Simulation summary

L21 Ni2TaAl
functional: r²SCAN
remark: not checked against measurements; the lattice has imaginary phonons at 295 K in one or more functionals
fraction of the total Fermi surface area in closed electron pockets: 41 %
relative Fermi surface area of closed hole-like pockets: 59 %

ruthenium aluminide (RuAl) (#221), brittle cleavage parallel to the (211) crystallographic plane, cut between atomic planes 1.22 Å apart, with Ru and Al outermost on both sides
functional: r²SCAN
broken-bond density: 73.5 per nm²
longitudinal modulus along the plane normal: 386 GPa